Calculated properties

Task: estimate the ωB97X-D3(BJ) result for the gas-phase formation of RhHF5 and SiHCl2F from RhF6 and SiH2Cl2 via ligand exchange.
Answer: bond length r(Rh–F) (reactant 1, reacting bond) 1.81 Å, MBO of the reacting Rh–F bond in reactant 1 0.90, first reactant's Hirshfeld charge on rhodium 1.05 e, length of the reacting Si–H bond in the second reactant 1.47 Å, Mayer bond order of the reacting Si-H bond in the second reactant 0.94 and Hirshfeld atomic charge q(Si) in the second reactant 0.35 e